First-principles data

[ωB97X-D3(BJ)] gas-phase TS for protolytic formation of Nb(CH₃O)₂F₃ from Nb(CH₃O)F₄ and CH₃OH with release of HF, along the singlet reaction coordinate: H···F separation in the nascent bond = 1.07 Å, H–F Mayer bond order (forming bond) = 0.62
[ωB97X-D3(BJ)] TS of the protolysis RuF₅(g) + HN(CH₃)₂(g) → Ru(N(CH₃)₂)F₄(g) + HF(g), reaction path with 2S+1 = 2 (remark: spin-contaminated): H···F separation in the nascent bond = 1.07 Å, H–F Mayer bond order (forming bond) = 0.64
[ωB97X-D3(BJ)] the transition state of the gas-phase protolysis SiF2(OH)2 + H2O → SiF(OH)3 + HF, singlet path: H···F separation in the nascent bond = 1.29 Å, H–F Mayer bond order (forming bond) = 0.32
[ωB97X-D3(BJ)] reactant complex (RC) of the protolysis RhF₆(g) + CH₃CH₂OH(g) → Rh(CH₃CH₂O)F₅(g) + HF(g), multiplicity = 4: r_H–F (bond formed during the reaction) = 1.13 Å, Mayer bond order of the H–F bond formed in the reaction = 0.53
[ωB97X-D3(BJ)] gas-phase TS for protolytic formation of Rh(CH₃O)F₅ from RhF₆ and CH₃OH with release of HF, quartet pathway (remark: a structure keeps a stray imaginary mode): H···F separation in the nascent bond = 0.95 Å, H–F Mayer bond order (forming bond) = 0.88
[ωB97X-D3(BJ)] gas-phase TS for protolytic formation of PtF₄I₂ from PtF₅I and HI with release of HF, triplet-state reaction, step 2 out of 2: r_H–F (bond formed during the reaction) = 0.97 Å, Mayer bond order of the H–F bond formed in the reaction = 0.83
[ωB97X-D3(BJ)] reactant complex (RC) of the protolysis SiF(OH)₃(g) + H₂O(g) → Si(OH)₄(g) + HF(g), S = 0: r_H–F (bond formed during the reaction) = 3.90 Å, Mayer bond order of the H–F bond formed in the reaction = 0.00
[ωB97X-D3(BJ)] the reactant complex of the gas-phase protolysis WOF4 + PH3 → WO(PH2)F3 + HF, singlet: r_H–F (bond formed during the reaction) = 3.28 Å, Mayer bond order of the H–F bond formed in the reaction = 0.00
[ωB97X-D3(BJ)] the product complex of the gas-phase protolysis GaF3 + HBr → GaBrF2 + HF, singlet: r_H–F (bond formed during the reaction) = 0.95 Å, Mayer bond order of the H–F bond formed in the reaction = 0.88
[ωB97X-D3(BJ)] the transition state of the gas-phase protolysis Hf(OH)3F + H2O → Hf(OH)4 + HF, singlet path: H···F separation in the nascent bond = 1.08 Å, H–F Mayer bond order (forming bond) = 0.59
[ωB97X-D3(BJ)] reactant complex (RC) of the protolysis NbH₃F₂(g) + H₂(g) → NbH₄F(g) + HF(g), S = 0: r_H–F (bond formed during the reaction) = 2.70 Å, Mayer bond order of the H–F bond formed in the reaction = 0.00
[ωB97X-D3(BJ)] reactant complex (RC) of the protolysis InF₂I(g) + HI(g) → InFI₂(g) + HF(g), S = 0: r_H–F (bond formed during the reaction) = 2.58 Å, Mayer bond order of the H–F bond formed in the reaction = 0.00
[ωB97X-D3(BJ)] the gas-phase silylation HfF4 + SiHCl3 → Hf(SiCl3)F3 + HF: H-F distance (new bond, second product) = 0.93 Å, MBO of the newly formed H–F bond in product 2 = 0.97
[ωB97X-D3(BJ)] pre-reactive complex in the gas-phase reaction of PtF₆ with CH₃C(O)OH forming Pt(CH₃C(O)O)F₅ and HF, 2S+1 = 3: r_H–F (bond formed during the reaction) = 1.18 Å, Mayer bond order of the H–F bond formed in the reaction = 0.45